{"compound": "OH/H-terminated AlN(10-10) (one OH per surface Al, one H per surface N)", "system": "reaction O-H* + AlMe3 → O-AlMe2* + CH4 (first ligand exchange), 0.93 nm² cell", "method": "r2SCAN+rVV10", "d(Al–O) of the new bond in the product [angstrom]": 1.75}